Calculated properties

MoVTa in No. 74 by MACE-MPA-0 (machine-learned potential) -> volume 15.8 Å^3/atom
CdHg2Zn2Te5 in R3m by r2SCAN+D3(BJ) -> volume 32.0 Å^3/atom